Calculations on CuAg3 (space group Pm-3m) with r2SCAN+D3(BJ)-ATM yield a cell volume per atom of 15.7 Å^3/atom.
Calculations on trigonal In₃GaS₄ (space group P3m1) with PBE+D3(BJ) yield a polycrystalline shear modulus in the Voigt-Reuss-Hill approximation of 17.23 GPa, a VRH-averaged elastic modulus E of 43.55 GPa, an elastic stiffness c11 of 79.39 GPa and an elastic stiffness c12 of 25.12 GPa.
Calculations on the orthorhombic SnSiO₄ (010) surface (space group Cmmm) (6.4 Å thick film) with DFT-PBE yield an IP of 7.48 eV.
Calculations on the neutral Hᵢ defect in rutile MnF₂ (24-atom supercell) with DFT-r2SCAN (remark: doubtful: the cell's symmetry or starting geometry may have kept it from a lower structure) yield a computed widest gap in the density of states around E_F of 2.614 eV and a computed energy of the lowest unoccupied state relative to the highest occupied state of 0.000 eV. When undoped MnF2 (rutile, P42/mnm) is measured, the band gap is 9.0 eV.
With DFT-r2SCAN, we obtain for orthorhombic Mn₂GaAl (space group Pmmm) a density of states at the Fermi level of 0.479 states/eV per atom, a spin polarization near E_F of -38.71 % and a maximum local spin moment of 2.812 μ_B.
Calculations on the rhombohedral In₂CO (11-20) surface (space group R3m) (7.4 Å thick film) with DFT-PBE yield an IP of 4.82 eV.
With LAK, we obtain for rhombohedral GeS (space group R3m) a computed energy band gap of 0.45 eV. Experiment gives GeS (Pnma) a band gap of 1.7 eV (approximate value).
With DFT-PBE, we obtain for a sheet of Hf6Te5SeS6 an IP of 5.17 eV.